crystal; space group; functional; result
Co3Rh; Pmm2; r2SCAN meta-GGA; "nearest-neighbour Co–Co distance 2.44 Å; NN Co–Rh separation 2.51 Å"
RhMoV2; Cmcm; r2SCAN meta-GGA; "mean Bader charge on vanadium atoms 0.92 e; mean Bader charge on molybdenum atoms -0.50 e; mean Bader charge on rhodium atoms -1.33 e"
PdZrSb; Pnma; r2SCAN meta-GGA; average interband ε₂ between 800 and 2500 nm 25
TlAcSn2Cl8; P-1; r2SCAN+rVV10; "NN Sn–Cl separation 2.54 Å; NN Ac–Cl separation 2.88 Å; NN Tl–Cl separation 3.17 Å"
NpPbLiCl6; P-31c; r2SCAN+rVV10; "computed minimum direct energy gap 1.89 eV; computed E_g^SOC 1.37 eV"
C7H4FO5PZn2; P21/c; r2SCAN+rVV10; "energy above hull (E_hull) 172 meV/atom; cohesion energy 5.20 eV atom⁻¹; volumetric mass density 2.59 g/cm3"
IBrCl; P1; r2SCAN+rVV10; volume per atom 36.2 Å^3/atom
CsHIBr; Pm; r2SCAN+rVV10; "DOS effective mass m_d* of the conduction band 0.51 m_e; effective density of states in the conduction band at 300 K 9.1e+18 per cm³; gap to the next-higher conduction band 0.20 eV; effective mass of a hole (m*_h) 0.86 m_e; effective hole mass for density of states calculations 4.4 m_e; effective density of states for holes at T = 300 K 2.3e+20 per cm³"
Cu3Si; I4/mmm; r2SCAN meta-GGA; "silicon electric field gradient (V_zz) 0.51 ×10²¹ V/m²; quadrupole asymmetry parameter for silicon 0.00"
Pt2PdMg3; Cmmm; r2SCAN meta-GGA; N(E_F) with SOC 0.21 per eV per atom
Ag2Au3Sn; Cmmm; r2SCAN meta-GGA; "Ag 4d partial density of states at the Fermi level per eV per Ag atom 0.050; Au 5d partial density of states at the Fermi level per eV per Au atom 0.079; Sn 5s partial density of states at the Fermi level per eV per Sn atom 0.094; Sn 5p partial density of states at the Fermi level per eV per Sn atom 0.54"
Pd6Au2Si; Amm2; r2SCAN meta-GGA; "plasma energy 5.00 eV; √⟨v_F²⟩ 6.39 ×10⁵ m/s; resistivity–mean free path product (ρλ) 12.9 ×10⁻¹⁶ Ω m²; minimum plasma frequency 4.03 eV; max. plasma freq. 6.34 eV; ρλ product along the best axis 7.71 ×10⁻¹⁶ Ω m²"